* RbBaTiNbO6 [P4mm]: r²SCAN+rVV10 with independent particles and HSE06's gap, at long wavelengths long-wavelength birefringence in the independent-particle approximation 0.076, static refractive index in the independent-particle approximation 2.23
* Ca2CuTaO6 [P21/c, no. 14]: r²SCAN+U with independent particles and r²SCAN+U's gap, at long wavelengths long-wavelength birefringence in the independent-particle approximation 0.050, static refractive index in the independent-particle approximation 2.82
* FeMoO3 [P-1, no. 2]: r²SCAN+U with independent particles and r²SCAN+U's gap, at long wavelengths long-wavelength birefringence in the independent-particle approximation 0.436, static refractive index in the independent-particle approximation 2.51
* InS [P63/mmc, no. 194]: r²SCAN+rVV10 with independent particles and HSE06's gap, at long wavelengths long-wavelength birefringence in the independent-particle approximation 0.128, static refractive index in the independent-particle approximation 2.58
* In3Ga9O17 [P63/mmc]: r²SCAN+rVV10 with independent particles and HSE06's gap, at long wavelengths long-wavelength birefringence in the independent-particle approximation 0.017, static refractive index in the independent-particle approximation 1.93
* TaW2ReS8 [Amm2, no. 38]: r²SCAN with independent particles and HSE06's gap, at long wavelengths long-wavelength birefringence in the independent-particle approximation 0.672, static refractive index in the independent-particle approximation 3.17
* Fe5O6 [Cmc21]: r²SCAN+U with independent particles and r²SCAN+U's gap, at long wavelengths long-wavelength birefringence in the independent-particle approximation 0.066, static refractive index in the independent-particle approximation 2.44
* Tm2CuFeO6 [P21/c, no. 14]: r²SCAN+U with independent particles and r²SCAN+U's gap, at long wavelengths long-wavelength birefringence in the independent-particle approximation 1.051, static refractive index in the independent-particle approximation 3.44